Simulation summary

W18O49 (space group P2/m)
functional: vdW-DF3-opt2
spin moment of tungsten: 0.00 μ_B

tungsten(IV) chloride (space group C2/m, #12)
functional: PBE+D3
spin moment of tungsten: 0.00 μ_B

monoclinic tungsten(IV) oxide
functional: DFT (r2SCAN)
spin moment of tungsten: 0.00 μ_B

tungsten(IV) telluride (space group Pmn2$_{1}$, #31)
functional: vdW-DF3-opt2
spin moment of tungsten: 0.00 μ_B